Calculated properties

Compound; Case; Functional; Remark; Result
Si–O scission in SiO₂ by NH₂OH(aq) (attacking atom: O, cluster model: SiF₃-OSiH₃); with 3 extra explicit water molecules and 1 M etchant, via an associative route; r²SCAN-D4/SMD//B3LYP-D4; "this method missed its lab check; the change with temperature is unreliable"; log10 k (Eyring, per bond, k in s⁻¹, 80 °C, 1 M etchant) 7.3
Si–N bond cleavage in the silicon nitride cluster model Si(NHSiH₃)(NH₂)₂-NHSiH₃ by HF with H₃PO₄ in aqueous solution; associative mechanism, 3 additional explicit waters, preformed etchant complex at 1 mol/L; PBE0-D3(BJ)/SMD//B3LYP-D4; "this method missed its lab check; the change with temperature is unreliable; probably overstates the barrier, as another protonated group would leave first; ωB97M-V's Si-N barriers are far below those from measured etch rates"; "lg(k/s⁻¹) per bond from Eyring theory at 80 °C and c(preassociated etchant) = 1 mol/L 6.7; lg(k/s⁻¹) per bond from Eyring theory at 160 °C and c(preassociated etchant) = 1 mol/L 8.1"
splitting of the silicon model compound Si(OH)₃-SiH₂F at the Si-Si bond by HF in water; with 3 extra explicit water molecules and 1 M etchant, via an associative route; r²SCAN-D4/SMD//B3LYP-D4; "this method missed its lab check; the change with temperature is unreliable"; log10 k (Eyring, per bond, k in s⁻¹, 80 °C, 1 M etchant) 0.2
HF/HCl-induced Si–O scission in Si(OSiH₃)(OH)F-OSiH₃ (a cluster mimicking SiO₂) in aqueous medium; associative mechanism, 3 additional explicit waters, preformed etchant complex at 1 mol/L; PBE0-D3(BJ)/SMD//B3LYP-D4; "this method missed its lab check; the change with temperature is unreliable"; lg(k/s⁻¹) per bond from Eyring theory at 80 °C and c(preassociated etchant) = 1 mol/L 2.9
aqueous cleavage of the Si-Si bond of Si(OH)3-SiH2CH3 (a cluster model of carbon-doped silicon) by F⁻; with 3 extra explicit water molecules and 1 M etchant, via an associative route; ωB97M-V/C-PCM//B3LYP-D4; "this method missed its lab check; the change with temperature is unreliable"; log10 k (Eyring, per bond, k in s⁻¹, 80 °C, 1 M etchant) 1.6
the aqueous cleavage of the Si-O bond of Si(OH)3-OSi(OH)2F (a cluster model of SiO2) by HF; 3 further explicit waters, etchant at 1 mol/L, associative path; LC-ωPBE-D3(BJ)/SMD//B3LYP-D4; "this method missed its lab check; the change with temperature is unreliable"; log10 k (Eyring, per bond, k in s⁻¹, 80 °C, 1 M etchant) 3.8
the aqueous cleavage of the Ge-Ge bond of Ge(SiH3)2(OH)-GeH3 (a cluster model of SiGe) by HF2⁻; 3 further explicit waters, etchant at 1 mol/L, direct path with no adduct; PBE0-D3(BJ)/SMD//B3LYP-D4; "this method missed its lab check; ωB97M-V's barriers for Ge and SiGe are far above those from measured etch rates"; log10 k (Eyring, per bond, k in s⁻¹, 25 °C, 1 M etchant) -10.2
hydrolysis of the Si–Ge bond in the SiGe cluster model Si(GeH₃)(SiH₃)(OH)-GeH₃ by H2O in aqueous solution; direct pathway with no adduct intermediate, in pure water, 3 extra water molecules treated explicitly; LC-ωPBE-D3(BJ)/SMD//B3LYP-D4; "this method missed its lab check; the change with temperature is unreliable; ωB97M-V's barriers for Ge and SiGe are far above those from measured etch rates"; "per-bond log10 TST rate (rate in s⁻¹) in water alone at T = 80 °C -3.4; per-bond log10 TST rate (rate in s⁻¹) in water alone at T = 160 °C -2.0"